## SrMg2Hg6 (Immm), +2.4% biaxial strain in the (001) plane
r2SCAN results
volume: 25.6 Å³ per atom

## Mo$_{2}$IrCo$_{2}$Pt$_{3}$ (Pmm2, #25)
PBEsol results
energy of formation: -0.16 eV per atom